indium(I) bromide in Fm$\bar{3}$m by LDA (remark: without LO-TO splitting) → highest Γ-point phonon frequency 66 cm⁻¹
Cs$_2$K$_2$ZnP$_2$ in R$\bar{3}$m, -0.75% biaxial strain in the (11-20) plane by r2SCAN (remark: without LO-TO splitting) → highest Γ-point phonon frequency 418 cm⁻¹
InAl2Te3 in C2/m by rVV10 (remark: without LO-TO splitting) → highest Γ-point phonon frequency 398 cm⁻¹
Mg$_6$TeS$_4$Se in Cm by PBEsol (remark: without LO-TO splitting) → highest Γ-point phonon frequency 350 cm⁻¹